DFT results

Compound	Space group	Case	Functional	Remark	Defect formation enthalpy with the Fermi energy at midgap [eV]
BaMg2Sb2	P-3m1, no. 164	missing magnesium atom (V(Mg)), under the most favorable growth conditions for the defect	r2SCAN+rVV10 with HSE06 band edges	-	1.39
cesium hexachlorogermanate	Fm-3m, no. 225	strontium substituting for cesium (Sr(Cs)), under the most favorable growth conditions for the defect	r2SCAN+rVV10 with HSE06 band edges	further charges may be stable	0.21